DFT results

We ran r2SCAN+rVV10 on the (33-1) surface of Hg2CdS3 (Cc) and found that its surface energy is 0.44 J/m2.
We ran DFT-r2SCAN on the (110) facet of barium niobium vanadium oxide (Ba2NbVO6) (No. 139) and found that its surface energy is 1.18 J/m2.
We ran DFT-r2SCAN on the (120) surface of Sb2O3 (Pccn) and found that its surface energy is 0.18 J/m2.
We ran DFT-r2SCAN on intermetallic SrPd2Bi2(100) surface (No. 11) and found that its surface energy is 0.59 J/m2.